{"compound": "NbRb3Te4", "space_group": "#217", "method": "BEEF-vdW", "remark": "without LO-TO splitting", "highest phonon wavenumber at q = 0 (without LO–TO splitting) [cm-1]": 237}
{"compound": "PuGe2", "space_group": "#191", "method": "r2SCAN", "remark": "not the ground state; doubtful: the cell isn't fully relaxed; without LO-TO splitting", "highest phonon wavenumber at q = 0 (without LO–TO splitting) [cm-1]": 215}
{"compound": "SrSbO3", "space_group": "C2/m", "method": "r2SCAN", "remark": "without LO-TO splitting", "highest phonon wavenumber at q = 0 (without LO–TO splitting) [cm-1]": 621}
{"compound": "Ba3CaHf2S8", "space_group": "P-3m1", "method": "SevenNet-l3i5 (machine-learned potential)", "remark": "without LO-TO splitting", "highest phonon wavenumber at q = 0 (without LO–TO splitting) [cm-1]": 454}